Computed values

Task: estimate the PET-OMat-S (machine-learned potential) result for Na_Zr⁰ in Na2MgZrSe4 [P2/m, #10] (32 atoms per supercell, pure elements as reference).
Answer: defect formation energy 4.42 eV

Q: What does SevenNet-0 (machine-learned potential) give for a neutral Al-on-Ga antisite (site 4 of 4) in Ga2Al2N3As [Cm] (32-atom cell, from the pure elements)?
A: The defect formation energy is -1.25 eV.

Q: What does DFT (LDA) give for V_O⁰ (site 1 of 4) in Sn6GeO8 [P6_3mc, #186] (30 atoms per supercell, pure elements as reference) (remark: doubtful: it includes the strain energy of another functional's geometry)?
A: The defect formation energy is 4.17 eV.

Task: estimate the DFT-HSE06 result for a neutral Mn-on-Y antisite in Y2MnNiO6 [C2/m] (40-atom cell, from the pure elements) (remark: doubtful: it includes the strain energy of another functional's geometry).
Answer: defect formation energy 5.79 eV

Task: estimate the DFT-r2SCAN result for V_Ag⁰ (next to 11 Ag and 1 Sc) in ScAg8 [I4/mmm, #139] (Ag-rich environment, 27 atoms per supercell).
Answer: defect formation energy 0.75 eV

Q: What does SevenNet-l3i5 (machine-learned potential) give for a neutral Si vacancy (4-fold site) in La2Ni4GaSi3 [P-4m2] (30-atom cell, from the pure elements)?
A: The defect formation energy is 2.21 eV.

Task: estimate the SevenNet-l3i5 (machine-learned potential) result for F_i⁰ in Cs3IrF6 [C2/m, #12] (30 atoms per supercell, pure elements as reference).
Answer: defect formation energy -2.24 eV

Q: What does MACE-MPA-0 (machine-learned potential) give for a neutral Sn vacancy (9-fold site) in Y3NiSn5 [P31m] (27-atom cell, from the pure elements)?
A: The defect formation energy is 0.66 eV.

Task: estimate the DFT-PBEsol result for a neutral Nb-on-Cr antisite in CrNbCN [R3m] (28-atom cell, from the pure elements).
Answer: defect formation energy -1.25 eV

Q: What does MACE-MPA-0+D3(BJ) (machine-learned potential) give for a neutral La vacancy (site 2 of 2) in La2HfZrO7 [Imma] (44-atom cell, from the pure elements)?
A: The defect formation energy is 12.05 eV.

Q: What does PET-MAD-S 1.6 (machine-learned potential) give for a neutral Ag vacancy (site 1 of 4) in Ag3Cu [P4/mmm] (32-atom cell, Cu-rich)?
A: The defect formation energy is 1.15 eV.

Task: estimate the MACE-MPA-0 (machine-learned potential) result for V_Ga⁰ (site 2 of 2) in Sc9Ga3O2 [P-3m1, #164] (28 atoms per supercell, pure elements as reference) (remark: doubtful: the cell, or its vacuum, may be too small for this result).
Answer: defect formation energy 3.04 eV